one Mo atom on free-standing monolayer 1H-MoS2 with Re in place of one Mo, where it lands, in a periodic sheet of 81 atoms
functional: HSE06+rVV10 on r²SCAN+rVV10 geometries
HOMO energy relative to the vacuum level on the atom's side: -5.32 eV
absolute LUMO level on the vacuum scale, atom side: -4.07 eV

single magnesium adatom on suspended monolayer ZrS2 (1T polytype) without defects, where it lands, in a periodic sheet of 48 atoms
functional: HSE06+rVV10 on r²SCAN+rVV10 geometries
remark: the spin state depends on the k-mesh
HOMO energy relative to the vacuum level on the atom's side: -4.72 eV
absolute LUMO level on the vacuum scale, atom side: -4.47 eV

single Y atom on suspended single-layer GaS with one V_S in the top face, where it lands from above, in a periodic sheet of 63 atoms
functional: HSE06+rVV10 on r²SCAN+rVV10 geometries
HOMO energy relative to the vacuum level on the atom's side: -4.73 eV
absolute LUMO level on the vacuum scale, atom side: -3.61 eV

single Al atom on free-standing monolayer 1H-WSe2 with a V_WSe3 vacancy complex (one W and three neighbouring Se, cut from the upper face), where it lands from above, in a periodic sheet of 77 atoms
functional: HSE06+rVV10 on r²SCAN+rVV10 geometries
HOMO energy relative to the vacuum level on the atom's side: -5.17 eV
absolute LUMO level on the vacuum scale, atom side: -4.37 eV

single Mn atom on free-standing ML h-BN with an B-rich 5-7 tilt grain boundary (B-B bonds, misorientation 21.8°), where it lands from above, in a periodic sheet of 96 atoms
functional: HSE06+rVV10 on r²SCAN+rVV10 geometries
remark: the cell has a second, opposite boundary
HOMO energy relative to the vacuum level on the atom's side: -4.04 eV
absolute LUMO level on the vacuum scale, atom side: -2.28 eV

one W atom on free-standing monolayer 1T-PtSe2 with two Se vacancies, one in each face and as close as they can be, where it lands, in a periodic sheet of 46 atoms
functional: HSE06+rVV10 on r²SCAN+rVV10 geometries
HOMO energy relative to the vacuum level on the atom's side: -5.74 eV
absolute LUMO level on the vacuum scale, atom side: -4.93 eV

isolated Ag atom on substrate-free 1T-HfS2 single layer with a cross-layer S vacancy pair on nearest-neighbour top and bottom sites, where it lands, in a periodic sheet of 46 atoms
functional: r²SCAN+rVV10
HOMO energy relative to the vacuum level on the atom's side: -4.91 eV
absolute LUMO level on the vacuum scale, atom side: -4.80 eV

single rhenium adatom on suspended monolayer HfSe2 (1T polytype) without defects, where it lands, in a periodic sheet of 48 atoms
functional: HSE06+rVV10 on r²SCAN+rVV10 geometries
HOMO energy relative to the vacuum level on the atom's side: -5.44 eV
absolute LUMO level on the vacuum scale, atom side: -4.73 eV